r²SCAN+U predicts that the (001) Mn3NiCu2O8 surface in No. 12 has an adsorption energy of H2O on a metal or metalloid ion of -1.18 eV, an adsorption energy of CO on a metal or metalloid ion of -2.24 eV and an adsorption energy of CO on a metal or metalloid ion less that of H2O of -1.06 eV.
the study of a defect (r²SCAN, against HSE06's band edges, with one trapped carrier's self-interaction removed) gives H at an interstitial site in B3AsP2 in No. 44 a defect's formation energy in mid-gap, under the growth that favours it of 3.13 eV.